compound	space group	case	method	remark	result
LaIn2BiSe4	P2/m	-	MACE-MPA-0 (machine-learned potential)	-	modulus of rigidity (Hill average) 15.86 GPa; E_VRH 40.97 GPa; Hill-averaged Poisson ratio 0.292; vL (polycrystal) 3.025 km s⁻¹; polycrystalline shear wave velocity 1.641 km s⁻¹; θD from elastic constants 172.6 K
Fe1 O6 Sc2 V1	R3	-	HSE	-	average volume per atom 10.8 Å³/atom
F1 Li3 O4 S1	P-43m	-	r²SCAN	-	calculated density 2.525 g/cm^3; average distance from each atom to its closest neighbor 1.778 angstrom; unit cell dimension a 4.471 angstrom; ⟨d⟩ from the Li site to its 6 NNs 2.169 angstrom
Ni1 Pt7	Fm-3m	-	MACE-MPA-0 (machine-learned potential)	-	modulus of rigidity (Hill average) 64.13 GPa; E_VRH 176.9 GPa; C11 303.3 GPa; C12 215.1 GPa; C44 82.41 GPa; Hill-averaged Poisson ratio 0.379
Cu1 Ga2 Mn1 Pd4	P4/mmm	at 3 GPa	v2-sregTM	-	density of states N(E) averaged over approximately EF ± 0.4 eV 0.388 states/eV per atom; largest on-site spin moment 3.782 μ_B
Al5 Fe4 Pd1	P4/mmm	-	MACE-MPA-0 (machine-learned potential)	-	modulus of rigidity (Hill average) 85.26 GPa; E_VRH 214.1 GPa; C11 203.0 GPa; C12 117.9 GPa; C13 111.3 GPa; C33 227.9 GPa
RbPbRhF6	F-43m	at 2 GPa	GLLB-SC	doubtful: the differences between the cells may be largely numerical noise or rounding	electron effective mass m* 1.63 m_e
Cd3 Hg2 Se3 Te2	Cm	on the lattice of Hg2Zn3Se3Te2	r²SCAN	-	theoretical VBM–CBM gap 0.47 eV